{"compound": "Co3 Fe1 Mn4", "space_group": "P4/mmm", "method": "PET-OMat-S (machine-learned potential)", "C44 [GPa]": 119.8, "ν_VRH": 0.261, "aggregate compressional wave velocity VP [km/s]": 6.008, "aggregate shear-wave velocity VS [km/s]": 3.416, "Debye temperature ΘD from the average sound velocity [K]": 502.3}
{"compound": "ordered CdS0.25Se0.5Te0.25", "space_group": "I-42m", "method": "PET-OMat-S (machine-learned potential)", "C44 [GPa]": 21.73, "ν_VRH": 0.348, "aggregate compressional wave velocity VP [km/s]": 3.495, "aggregate shear-wave velocity VS [km/s]": 1.687, "Debye temperature ΘD from the average sound velocity [K]": 180.9}